We ran r²SCAN+SOC on a Zr2Se(11-20) slab (No. 194) (slab thickness = 5.2 Å) and found that its N(E) within ~0.2 eV of EF is 1.120 states/eV per atom.
When neutral oxygen at an interstitial site in In6P4AsSb (No. 5) (36-atom supercell, referenced to the pure elements) is calculated with optB86b-vdW (remark: doubtful: it includes the strain energy of another functional's geometry), the energy of formation is -1.64 eV.
We ran DFT-LDA on an Au4ZnGe(1 0 0) slab (No. 70) (slab thickness = 9.4 Å) and found that its work function is 4.76 eV.
We ran optB88-vdW on YLuF6 (No. 225) (remark: doubtful) and found that its hole conductivity effective mass (directional harmonic mean) is 4.652 m_e.
When substitutional platinum on the nickel site in NiGa5 (No. 140) (1/4 substitution) is calculated with GGA-PBEsol, the ΔE_sub is -0.66 eV.
We ran r²SCAN+SOC on substitutional silicon on the indium site (site 2 of 3) in Ca2AgIn8 (No. 123) (1/32 substitution) and found that its N(E) within ~0.4 eV of EF is 0.407 states/eV per atom.
When substitutional copper on the manganese site in MnFeCo3Ni3 (No. 47) (1/4 substitution) is calculated with r²SCAN, the N(E) within ~0.4 eV of EF is 0.735 states/eV per atom, the spin polarization P close to the Fermi level is -60.05 %, the total spin moment ms of the cell is 52.11 μ_B and the largest on-site spin moment is 3.521 μ_B.
We ran PET-OMat-S (machine-learned potential) on HfZr3Ni4Ge4 (No. 6) and found that its B0 is 149 GPa.
We ran r²SCAN on MgMnBi2S4Br2 (C2/m) (remark: not the ground state) and found that its hole conductivity effective mass (directional harmonic mean) is 0.846 m_e and its largest on-site spin moment is 4.474 μ_B.
We ran r²SCAN on a Ba4PBiO(1 0 0) slab (No. 107) (slab thickness = 10.2 Å) and found that its avg. NN distance rNN is 2.871 Å, its distance between the top and bottom atomic planes of the slab is 9.035 Å and its shortest nearest-neighbor distance is 2.528 Å.
We ran r²SCAN+D3(BJ)-ATM on the (0 0 1) face of GaNbO4 (gallium niobate) (No. 13) (slab thickness = 7.4 Å) and found that its E_vac − E_CBM is 3.96 eV.
When neutral cobalt on the yttrium site in YCoF5 (No. 15) (28-atom supercell, referenced to the pure elements) is calculated with SOGGA (remark: doubtful: it includes the strain energy of another functional's geometry), the energy of formation is 9.64 eV.
We ran GGA-PBEsol on a TaCo6Al5(0 1 0) slab (No. 65) (slab thickness = 12.2 Å) and found that its work function is 4.97 eV.
We ran r²SCAN on a neutral As vacancy (site 4 of 5) in In3GaAs4 (P-4m2) (32-atom cell) and found that its mean outward displacement of first-shell atoms from the defect site is -0.183 Å and its largest host-atom relaxation distance is 0.970 Å.
When La3RuTe (C2/m) is calculated with TM (remark: doubtful: the cells may differ in a second way, such as a distortion that only some of them made, so their differences needn't come from the stated change), the N(E) within ~0.4 eV of EF is 0.726 states/eV per atom.
When Li6TaNbO8 (No. 6) is calculated with HSE, the average electron effective mass is 0.87 m_e.
When Sn3SiAs4S4 (P1) is calculated with PBE0-1/3 (remark: doubtful: it includes the strain energy of another functional's geometry), the E_mix (ref. SiAsS and SnAsS, both P-1) is 7.334 meV atom⁻¹.
We ran HSE on the (11-20) surface of AgCu6 (R-3) (10.2 Å film) and found that its N(E) within ~0.2 eV of EF is 0.244 states/eV per atom.
When the (110) surface of Rb2AgRhCl6 (Fm-3m) (10.5 Å film) is calculated with MS-B86bl (remark: doubtful: it includes the strain energy of another functional's geometry), the surface energy σ is 0.15 J/m².
We ran PET-OMat-S (machine-learned potential) on substitutional potassium on the barium site (9-fold site) in BaGe2 (barium digermanide) (No. 62) (1/16 substitution) and found that its ΔE_sub is 1.42 eV.
We ran HSE12s on an Y5RuIr4(1 1 0) slab (No. 123) (slab thickness = 4.8 Å) and found that its calculated bandgap energy is 0.00 eV.
When substitutional zirconium on the iridium site in D019 MoIr3 (x_Zr = 8.33%) is calculated with r²SCAN, the N(E) within ~0.4 eV of EF is 0.655 states/eV per atom.
We ran GGA-PBEsol on a neutral titanium vacancy defect (next to 4 Mo, 4 Pt and 6 Ti) in Ti3Mo2Pt (No. 123) (calculated in a cell of 24 atoms) and found that its N(E) within ~0.4 eV of EF is 1.045 states/eV per atom.
When a neutral Ru-on-Ga antisite (11-fold site) in HfRuGa5 (P4/mmm) (28-atom cell, from the pure elements) is calculated with HSE (remark: doubtful: it includes the strain energy of another functional's geometry), the energy of formation is 0.65 eV.